DFT results

Formula & Functional & Freeze-out temperature T$_f$ [K] \\
\hline
Al-doped Si (4×10¹³ cm⁻³) under +0.33% strain & effective-mass theory with HSE06 parameters and dopant level, in ionisation statistics & 57.0 \\